1. Fe$_{10}$Rb$_{4}$O$_{17}$ (P1): HSE06 HSE06 band gap 2.89 eV